1. amorphous SiO2 on β-Ga2O3(-201), Si atom (bonded to 4 O at 1.60 to 1.74 Å; 2.9 Å from the defect's centre; 0.3 Å into the amorphous SiO2 from the interface) at an O vacancy (charge 0; 1.3 Å into the amorphous SiO2 from the interface) in a stack: r²SCAN ΔSCF on HSE06 geometries (remark: atoms' shifts narrowly missed their lab check; one small model of the interface; the frozen core made Si's shifts 12% too large in test molecules) E_B(Si 2p, with defect) − E_B(Si 2p, same atom without defect) 0.16 eV
2. SiO2/Si0.75Ge0.25(001) stack with the Si0.75Ge0.25 coherently strained to silicon, Si atom (bonded to 3 Si at 2.32 to 2.36 Å and 1 Ge at 2.39 Å; 3.9 Å from the defect's centre; 6.3 Å into the Si0.75Ge0.25 from the interface) at a Ge vacancy (charge -1; spin moment 1 μB; 6.3 Å into the Si0.75Ge0.25 from the interface) in a stack: r²SCAN ΔSCF on HSE06 geometries (remark: atoms' shifts narrowly missed their lab check; one small model of the interface; the alloy is an ordered stand-in; the mean of any spin-split line; the frozen core made Si's shifts 12% too large in test molecules) E_B(Si 2p, with defect) − E_B(Si 2p, same atom without defect) -0.58 eV
3. wurtzite ZnO, Ag-Si pair (Ag_Zn–Si_Zn), charge +1, atom: Si with 4 O at 1.63 to 1.67 Å, part of the defect: r²SCAN ΔSCF (remark: such values missed their lab check; the frozen core may make Si's shifts 10 to 20% too large) Si 2p core-level binding energy shift relative to substitutional Si on the Zn site in charge state +2 -0.49 eV, Si 2p BE shift due to initial-state effects, relative to the Si-on-Zn defect at q = +2 -0.49 eV, Si 2p XPS shift due to final-state effects (referenced to silicon substituting for zinc in the +2 charge state) 0.00 eV
4. Si4O5N2 on Si(001), Si atom (bonded to 2 O at 1.62 to 1.67 Å and 1 N at 1.75 Å; 1.4 Å from the defect's centre; 3.4 Å into the amorphous Si4O5N2 from the interface) at an O vacancy (charge 0; 4.7 Å into the amorphous Si4O5N2 from the interface) in a stack: r²SCAN ΔSCF on HSE06 geometries (remark: atoms' shifts narrowly missed their lab check; one small model of the interface; a final state kept from drawing electrons into an empty level; the frozen core made Si's shifts 12% too large in test molecules) E_B(Si 2p, with defect) − E_B(Si 2p, same atom without defect) -0.84 eV
5. Si3N4 on Si(001), Si atom (bonded to 1 H at 1.48 Å, 1 N at 1.80 Å and 2 Si at 2.41 to 2.47 Å; bonded to the added H; 0.5 Å into the Si from the interface) at interstitial H (charge -1; 1.0 Å into the Si from the interface) in a stack: HSE06 ΔSCF (remark: atoms' shifts narrowly missed their lab check; one small model of the interface; the frozen core made Si's shifts 12% too large in test molecules) E_B(Si 2p, with defect) − E_B(Si 2p, same atom without defect) -0.23 eV
6. HfO2/SiO2/Si(001), Si atom (bonded to 3 O at 1.60 to 1.80 Å and 1 Hf at 3.02 Å; 1.2 Å from the defect's centre; 0.3 Å into the amorphous HfO2 from the SiO2/HfO2 interface nearest the channel's upper face) at an O vacancy (charge 0; 0.1 Å into the amorphous SiO2 from the SiO2/HfO2 interface nearest the channel's upper face) in a stack: r²SCAN ΔSCF on HSE06 geometries (remark: atoms' shifts narrowly missed their lab check; one small model of the interface; a final state kept from drawing electrons into an empty level; the frozen core made Si's shifts 12% too large in test molecules) E_B(Si 2p, with defect) − E_B(Si 2p, same atom without defect) -1.06 eV
7. HfO2/SiO2 on Si0.5Ge0.5(001) pseudomorphically strained to Si, Si atom (bonded to 3 Ge at 2.36 to 2.38 Å and 1 Si at 2.38 Å; 5.5 Å from the defect's centre; 6.0 Å into the Si0.5Ge0.5 from the Si0.5Ge0.5/SiO2 interface at the channel's upper face) at interstitial H (charge +1; 8.1 Å into the Si0.5Ge0.5 from the Si0.5Ge0.5/SiO2 interface at the channel's lower face) in a stack: HSE06 ΔSCF (remark: atoms' shifts narrowly missed their lab check; one small model of the interface; the alloy is an ordered stand-in; includes a wider rearrangement of the stack; atoms move off their sites; the frozen core made Si's shifts 12% too large in test molecules) E_B(Si 2p, with defect) − E_B(Si 2p, same atom without defect) 0.22 eV
8. amorphous SiO2 film on amorphous InGaZnO4, Si atom (bonded to 4 O at 1.58 to 1.68 Å; 3.3 Å from the defect's centre; 0.3 Å into the amorphous SiO2 from the interface) at an O vacancy (charge +2; 3.2 Å into the amorphous SiO2 from the interface) in a stack: PBEsol ΔSCF on HSE06 geometries (remark: atoms' shifts narrowly missed their lab check; one small model of the interface; includes a wider rearrangement of the stack; atoms move off their sites; the frozen core made Si's shifts 12% too large in test molecules) E_B(Si 2p, with defect) − E_B(Si 2p, same atom without defect) 0.80 eV, initial-state contribution to the Si 2p core-level shift relative to the same atom without the defect 1.00 eV, final-state relaxation contribution to the Si 2p BE shift vs. the same atom with no defect -0.20 eV
9. SiO2 on 4H-SiC(11-20), Si atom (bonded to 3 O at 1.61 to 1.67 Å and 1 Si at 2.37 Å; 1.1 Å from the defect's centre; 2.1 Å into the amorphous SiO2 from the interface) at an O vacancy (charge -2; 2.0 Å into the amorphous SiO2 from the interface) in a stack: r²SCAN ΔSCF on HSE06 geometries (remark: atoms' shifts narrowly missed their lab check; one small model of the interface; its carriers may lie in a trap of the stack's own; the defect has rebonded away from its first site; the frozen core made Si's shifts 12% too large in test molecules; includes this model's interface dipole; not converged with the cell's size) Si 2p XPS chemical shift from the mean binding energy in the defect-free 4H-SiC interior -0.68 eV
10. SiO2 on Si(001), Si atom (bonded to 1 H at 1.51 Å and 3 Si at 2.32 to 2.35 Å; bonded to the added H; 2.2 Å into the Si from the interface) at In on Si's site with added H (charge 0; 3.2 Å into the Si from the interface) in a stack: HSE06 ΔSCF (remark: atoms' shifts narrowly missed their lab check; one small model of the interface; the frozen core made Si's shifts 12% too large in test molecules) E_B(Si 2p, with defect) − E_B(Si 2p, same atom without defect) 0.38 eV
11. ZrSiO4 (I41/amd, No. 141), F-La pair (F_O–La_Zr), charge 0, atom: Si with 3 O at 1.59 Å and 1 F at 1.65 Å, 1.7 Å from the defect: HSE06 ΔSCF on r²SCAN geometries (remark: such values missed their lab check; the frozen core may make Si's shifts 10 to 20% too large) Si 2p core-level binding energy shift from the defect-free crystal 0.97 eV
12. Hf0.5Zr0.5O2/SiO2 on Si(001), Si atom (bonded to 4 O at 1.60 to 1.68 Å; 3.9 Å from the defect's centre; 2.6 Å into the amorphous SiO2 from the SiO2/Hf0.5Zr0.5O2 interface nearest the channel's lower face) at interstitial H (charge +1; 2.8 Å into the amorphous SiO2 from the SiO2/Hf0.5Zr0.5O2 interface nearest the channel's lower face) in a stack: PBEsol ΔSCF on HSE06 geometries (remark: atoms' shifts narrowly missed their lab check; one small model of the interface; a final state kept from drawing electrons into an empty level; the frozen core made Si's shifts 12% too large in test molecules) E_B(Si 2p, with defect) − E_B(Si 2p, same atom without defect) 0.21 eV, initial-state contribution to the Si 2p core-level shift relative to the same atom without the defect 0.22 eV, final-state relaxation contribution to the Si 2p BE shift vs. the same atom with no defect -0.01 eV
13. monoclinic ZrO2 (P21/c), Si on Zr's site next to Si on Zr's site, charge 0, atom: Si with 4 O at 1.65 to 1.67 Å, part of the defect: PBEsol ΔSCF on r²SCAN geometries (remark: such values missed their lab check; the frozen core may make Si's shifts 10 to 20% too large) Si 2p core-level binding energy shift relative to substitutional Si on the Zr site in charge state 0 -0.51 eV
14. 4H-SiC (P63mc, No. 186), Ni interstitial defect (Ni_i), 4H polytype, charge 0, atom: Si with 4 C at 1.86 to 1.97 Å and 1 Ni at 2.26 Å, 2.3 Å from the defect: PBEsol ΔSCF on r²SCAN geometries (remark: such values missed their lab check; the frozen core may make Si's shifts 10 to 20% too large) Si 2p XPS chemical shift vs. the equivalent site in the defect-free crystal 0.11 eV, Si 2p XPS chemical shift vs. the mean of all silicon sites in the defect-free crystal 0.09 eV
15. w-AlN, Hf-Si pair (Hf_Al–Si_Al), charge 0, atom: Si with 4 N at 1.82 to 2.10 Å, part of the defect: r²SCAN ΔSCF (remark: such values missed their lab check; the frozen core may make Si's shifts 10 to 20% too large) Si 2p core-level binding energy shift relative to substitutional Si on the Al site in charge state +1 -1.83 eV, Si 2p BE shift due to initial-state effects, relative to the Si-on-Al defect at q = +1 -1.34 eV, Si 2p XPS shift due to final-state effects (referenced to silicon substituting for aluminum in the +1 charge state) -0.49 eV
16. pseudomorphic Si0.5Ge0.5/Si(001), Si atom (bonded to 1 H at 1.64 Å, 3 Si at 2.33 to 2.34 Å and 1 Ge at 2.56 Å; bonded to the added H; 0.4 Å into the Si0.5Ge0.5 from the interface) at interstitial H (charge -1; 0.5 Å into the Si from the interface) in a stack: r²SCAN ΔSCF on HSE06 geometries (remark: atoms' shifts narrowly missed their lab check; one small model of the interface; the frozen core made Si's shifts 12% too large in test molecules) E_B(Si 2p, with defect) − E_B(Si 2p, same atom without defect) -0.44 eV